LiBiS2 in C2/c was studied in DD-RSH-CAM with spin-orbit coupling, where its theoretical band gap equals 0.97 eV.